DFT results

With r2SCAN meta-GGA, we obtain for Nd2GeB2O8 (Pbcn) an average partial charge on neodymium by Bader partitioning of 2.29 e, an average partial charge on germanium by Bader partitioning of 2.47 e, an average partial charge on boron by Bader partitioning of 2.42 e and an average partial charge on oxygen by Bader partitioning of -1.49 e.
With r²SCAN+rVV10, we obtain for XeF4 (P2_1/c, #14) an electron effective mass mn* (density of states) of 7.1 m0, a Nc at 300 K of 4.8e+20 cm^-3, an energy difference between the first and second conduction bands of 0.00 eV, a valence-band hole effective mass of 3.1 m0, a valence band DOS mass of 4.0 m0 and a VB effective density of states at 300 K of 2e+20 cm^-3.
With r2SCAN meta-GGA, we obtain for CrFeCo2 (P4/mmm) an unscreened Drude plasma energy of 4.01 eV, an energy of the lowest plasmon mode of 11.69 eV, a fraction of incident sunlight absorbed by an opaque specimen of 37 %, a daylight transmittance of a 10 nm film of 9 %, a bandwidth of hyperbolic dispersion of 0.00 eV and a mean imaginary part of the interband dielectric function from 800 to 2500 nm of 34.
With r2SCAN meta-GGA, we obtain for BaSr3Si2 (Pmc2_1, #26) a NN Sr–Si separation of 3.16 angstrom and a NN Ba–Si separation of 3.36 angstrom.